Simulation summary

| Compound | Symmetry | Functional | Calculated minimum direct band gap [eV] | Calculated band gap including spin-orbit coupling [eV] | expt. |
|---|---|---|---|---|---|
| AgInGeSe4 | I-4 | hybrid DFT (HSE06) | 1.88 | 1.76 | AgInGeSe4 (tetragonal): band gap = 1.58 eV |